amorphous SiO2 with 4.1 OH/nm², FC6H4NH2 adsorbed, 1.45 nm² of surface per supercell by r2SCAN+rVV10 (remark: not checked against measurements; one patch of a glass that a learned potential made; the slab has a lower form) => molecular ΔE_ads (negative for binding) -1.14 eV